[PBEsol] GaSe, neutral antisite gallium on the selenium sublattice (Ga_Se) in a sheet, 36-atom cell, Ga-rich: defect formation energy = 2.00 eV
[r2SCAN+SOC] tetragonal Ti2PtSi2 in P4/mbm, neutral boron interstitial defect (B_i), 30-atom cell, from the pure elements: defect formation energy = 1.03 eV
[r2SCAN] tetragonal Sc2Pt8As in P4/mmm, neutral platinum vacancy defect (v_Pt) (site 2 of 3), 33-atom cell, from the pure elements: defect formation energy = 1.94 eV
[MACE-MPA-0 (machine-learned potential)] YAu2GaAl in P4/nmm, neutral Au vacancy (4-fold site), 30-atom cell, from the pure elements: defect formation energy = 0.97 eV